First-principles data

r2SCAN gives Si-site P complexed with Si-site Mg (P_Si–Mg_Si) in beta-Si₃N₄ (charge -1, C1 symmetry, atom: the defect's P, with 4 N as neighbours) (remark: further local modes may be missing) an on-site force constant along the stiffest axis (all other atoms fixed) of 61.3 eV/Å², an on-site force constant along the intermediate principal axis (all other atoms fixed) of 43.0 eV/Å² and an on-site IFC (softest axis, other atoms fixed) of 38.2 eV/Å².
r2SCAN predicts that Hf-site Si (Si_Hf) in m-HfO₂ (charge 0, C1 symmetry, atom: the defect's Si, with 4 O as neighbours) has an on-site force constant along the stiffest axis (all other atoms fixed) of 39.4 eV/Å², an on-site force constant along the intermediate principal axis (all other atoms fixed) of 35.7 eV/Å² and an on-site IFC (softest axis, other atoms fixed) of 25.5 eV/Å².
r2SCAN gives interstitial Fe next to interstitial H in diamond cubic Si [Fd-3m] (charge +2, Cs symmetry, atom: the defect's H, with 2 Si as neighbours) (remark: further local modes may be missing) an on-site force constant along the stiffest axis (all other atoms fixed) of 14.9 eV/Å², an on-site force constant along the intermediate principal axis (all other atoms fixed) of 0.78 eV/Å², an on-site IFC (softest axis, other atoms fixed) of 0.43 eV/Å² and an E_ZP(H) − E_ZP(D) in the harmonic approximation of 50 meV.
r2SCAN gives the Si vacancy complexed with O-site F (V_Si–F_O) in α-quartz SiO₂ (charge -1, C1 symmetry, atom: the defect's F, with 1 Si as neighbours) an on-site force constant along the stiffest axis (all other atoms fixed) of 39.0 eV/Å², an on-site force constant along the intermediate principal axis (all other atoms fixed) of 3.39 eV/Å² and an on-site IFC (softest axis, other atoms fixed) of 3.22 eV/Å².
r2SCAN gives the O vacancy complexed with O-site N (V_O–N_O) in alpha-Al₂O₃ [R-3c, rhombohedral] (charge +1, C1 symmetry, atom: the defect's N, with 4 Al as neighbours) an on-site force constant along the stiffest axis (all other atoms fixed) of 37.1 eV/Å², an on-site force constant along the intermediate principal axis (all other atoms fixed) of 24.5 eV/Å² and an on-site IFC (softest axis, other atoms fixed) of 14.9 eV/Å².
r2SCAN gives C-site Cl complexed with Si-site B (Cl_C–B_Si) in 4H-SiC [P6₃mc, hexagonal] (4H polytype, charge 0, C1 symmetry, atom: the defect's B, with 3 C as neighbours) an on-site force constant along the stiffest axis (all other atoms fixed) of 22.6 eV/Å², an on-site force constant along the intermediate principal axis (all other atoms fixed) of 21.3 eV/Å² and an on-site IFC (softest axis, other atoms fixed) of 12.0 eV/Å².